Calculated properties

compound & symmetry & functional & change in cohesive energy on going from DFT to diffusion QMC [eV/atom] \\
\hline
SbTeBr & Pnma & diffusion Monte Carlo on cohesion (with LDA's fixed nodes, against r2SCAN+rVV10) & -0.13 \\
CCl2F2 & Fdd2 & diffusion Monte Carlo on cohesion (with LDA's fixed nodes, against r2SCAN+rVV10) & -0.11 \\
Mg$_{3}$TeO$_{6}$ & R-3 & diffusion Monte Carlo on cohesion (with LDA's fixed nodes, against r2SCAN) & -0.20 \\
BaSi(PO$_{4}$)$_{2}$ & C2/m & diffusion Monte Carlo on cohesion (with LDA's fixed nodes, against r2SCAN) & 0.04 \\
KH$_{2}$PO$_{3}$S & Cm & diffusion Monte Carlo on cohesion (with LDA's fixed nodes, against r2SCAN) & -0.04 \\
MgAl$_{2}$Te$_{2}$S$_{2}$ & R-3m & diffusion Monte Carlo on cohesion (with LDA's fixed nodes, against r2SCAN+rVV10) & -0.06 \\
K$_{2}$C$_{3}$O$_{3}$N$_{3}$H & Cmcm & diffusion Monte Carlo on cohesion (with LDA's fixed nodes, against r2SCAN) & -0.06 \\
CaBePH & P3m1 & diffusion Monte Carlo on cohesion (with LDA's fixed nodes, against r2SCAN) & -0.21 \\
CaAl$_{2}$O$_{4}$ & P2$_{1}$/m & diffusion Monte Carlo on cohesion (with LDA's fixed nodes, against r2SCAN) & -0.05 \\
CaSiO3 & P21/c & diffusion Monte Carlo on cohesion (with LDA's fixed nodes, against r2SCAN) & -0.03 \\
orthorhombic BaSi2 & Pnma & diffusion Monte Carlo on cohesion (with LDA's fixed nodes, against r2SCAN+rVV10) & -0.35 \\
CsAlS2 & C2/c & diffusion Monte Carlo on cohesion (with LDA's fixed nodes, against r2SCAN) & 0.04 \\
Al$_{11}$O$_{15}$N & P1 & diffusion Monte Carlo on cohesion (with LDA's fixed nodes, against r2SCAN) & 0.00 \\
SrCa4(PO4)3F & P21/m & diffusion Monte Carlo on cohesion (with LDA's fixed nodes, against r2SCAN) & -0.06 \\
CHCl$_{3}$ & Pnma & diffusion Monte Carlo on cohesion (with LDA's fixed nodes, against r2SCAN+rVV10) & -0.08 \\
C$_{2}$H$_{6}$TeI$_{2}$ & C2/c & diffusion Monte Carlo on cohesion (with LDA's fixed nodes, against r2SCAN) & 0.02 \\
ZrSi$_{2}$O$_{6}$ & C2/c & diffusion Monte Carlo on cohesion (with LDA's fixed nodes, against r2SCAN) & 0.07 \\
B$_{18}$H$_{16}$S$_{2}$ & P2$_{1}$/c & diffusion Monte Carlo on cohesion (with LDA's fixed nodes, against r2SCAN) & -0.09 \\
Sr3B2S6 & C2/c & diffusion Monte Carlo on cohesion (with LDA's fixed nodes, against r2SCAN+rVV10) & -0.20 \\
(SeOF3)(AsF6) & Pnma & diffusion Monte Carlo on cohesion (with LDA's fixed nodes, against r2SCAN+rVV10) & -0.05 \\
CaBeAsF & P4/nmm & diffusion Monte Carlo on cohesion (with LDA's fixed nodes, against r2SCAN) & -0.20 \\
pyrite-type MgTe$_{2}$ & Pa-3 & diffusion Monte Carlo on cohesion (with LDA's fixed nodes, against r2SCAN) & 0.06 \\
CaZrN$_{2}$ & R-3m & diffusion Monte Carlo on cohesion (with LDA's fixed nodes, against r2SCAN) & 0.06 \\
A-type Sc$_{2}$O$_{3}$ & - & diffusion Monte Carlo on cohesion (with LDA's fixed nodes, against r2SCAN) & -0.15 \\
MgBe$_{2}$Se$_{3}$ & Cc & diffusion Monte Carlo on cohesion (with LDA's fixed nodes, against r2SCAN) & -0.10 \\
melilite-type Sr$_{2}$MgSi$_{2}$O$_{7}$ & - & diffusion Monte Carlo on cohesion (with LDA's fixed nodes, against r2SCAN) & -0.02 \\
Ba$_{3}$Ca$_{2}$Si$_{2}$N$_{6}$ & C2/c & diffusion Monte Carlo on cohesion (with LDA's fixed nodes, against r2SCAN) & -0.08 \\
Al$_{2}$Se$_{3}$ & Cc & diffusion Monte Carlo on cohesion (with LDA's fixed nodes, against r2SCAN) & 0.06 \\
Sr(OH)2 & Pnma & diffusion Monte Carlo on cohesion (with LDA's fixed nodes, against r2SCAN) & -0.05 \\
Ba$_{2}$Sr(PO$_{4}$)$_{2}$ & R-3m & diffusion Monte Carlo on cohesion (with LDA's fixed nodes, against r2SCAN) & -0.06 \\
Ba$_{3}$Br$_{4}$Cl$_{2}$ & P1 & diffusion Monte Carlo on cohesion (with LDA's fixed nodes, against r2SCAN) & 0.04 \\
RbHCl$_{2}$ & I4/mcm & diffusion Monte Carlo on cohesion (with LDA's fixed nodes, against r2SCAN) & 0.03 \\